Q: What does rev-vdW-DF2 give for CNC(CH₂)NC on Ru(0001) with 7.9 preadsorbed CH per nm² (slab cell with a surface area of 1.02 nm²) (remark: this method missed its lab check on clean surfaces; the layer rearranges into a lower form than its reference; the layer has a lower arrangement that the search missed)?
A: The E$_{form}$ (ref. CH$_4$(g), NH$_3$(g), H$_2$(g)) is 5.77 eV and the adsorption energy penalty vs. the clean surface (positive = weaker binding) is 0.52 eV.

Q: What does DFT-r2SCAN give for an In atom (bonded to 5 O; 3.62 Å from the defect) at an O vacancy holding two H (charge 0; as two H on metals; the missing O was bonded to 2 In and 2 Zn; nearest metals In at 2.0 Å, Zn at 2.2 Å, In at 2.3 Å, Zn at 2.5 Å and Zn at 3.5 Å) in low-density amorphous InGaZnO$_4$ (5.53 g/cm³) (remark: such values missed their lab check, which had only other elements; a learned potential made the glass; the sign means little, as η is near 1)?
A: The ¹¹⁵In C_Q is -215 MHz and the EFG asymmetry parameter η is 0.98.

Task: estimate the LAK on r²SCAN geometries result for Sb-substituted 4H-SiC (P63mc, 2.08% of Si atoms replaced, dopant density 1.0×10²¹ cm⁻³) (neutral dopant in a periodic supercell, hexagonal site with 4 C neighbors, undoped r2SCAN lattice parameters, 3m site symmetry, without SOC) (remark: the same calculation in HSE06 missed its lab check; another form is close in energy, and other methods may prefer it).
Answer: Fermi level with the valence band maximum set to zero 3.290 eV, conduction-electron optical mass m$_{opt}$ 0.443 m_0 and unscreened Drude plasma energy 1.77 eV

Q: What does r²SCAN-D4//ωB97X-D3(BJ) give for dissociative electron attachment to gas-phase BrNO yielding O⁻ and NBr (remark: not checked against measurements)?
A: The thermodynamic threshold (T = 0 K) is 4.07 eV.

Q: What does DFT-r2SCAN give for cubic C (Fd$\bar{3}$m) (one-dimensional strain normal to (100), laterally clamped) (remark: on a k-mesh that may miss the band edges)?
A: The theoretical band gap at 0% tensile strain is 4.36 eV, the theoretical band gap at 1.2% tensile strain is 4.17 eV, the theoretical band gap at 3% tensile strain is 3.90 eV, the theoretical band gap at 6% tensile strain is 3.47 eV, the theoretical band gap at 9% tensile strain is 3.07 eV and the theoretical band gap at 12% tensile strain is 2.69 eV.

Q: What does HSE06-D3(BJ)//r²SCAN+rVV10 give for a neutral As atom on Si's site in Si(001) surface with a 2×1 surface unit cell and Br termination (cell cross-section 2.36 nm² parallel to the surface) (remark: r2SCAN+rVV10 missed its lab check; its electronic state is in doubt)?
A: The layer-9-to-top-layer segregation energy, negative values favour segregation is 0.52 eV, the segregation energy to the 2nd atomic layer from the 9th (negative = energetically favored) is -0.07 eV, the E(layer 3, between dimer rows) − E(layer 9) is 0.12 eV, the segregation energy from the ninth to the third atomic layer (under a dimer row), negative if favourable is -0.12 eV, the segregation energy from the ninth to the fourth atomic layer (between the dimer rows), negative if favourable is 0.06 eV and the segregation energy from the ninth to the fourth atomic layer (under a dimer row), negative if favourable is -0.05 eV.

Task: estimate the dielectric-dependent range-separated hybrid r²SCAN result for W_Te in free-standing monolayer 2H-WTe$_2$.
Answer: equilibrium charge state at midgap 0.00 e, most positive stable charge state 1 e and q$_{min}$ (stable charge states) -1 e

Task: estimate the rev-vdW-DF2 result for the elementary step *Al(Me-amd)(CH$_3$) → *Al(Me-amd) + *CH$_3$ over Al/Ni-terminated NiAl(110) (Me-amd: N,N'-dimethylacetamidinate).
Answer: stretched Al-C bond length in the TS geometry (bond breaking) 3.12 Å, abs(ν$_{imag}$) at the TS, rigid slab 28 cm-1, q$_{Bader}$(ads) at the TS 0.23 e and ΔZPE‡ (forward) -0.04 eV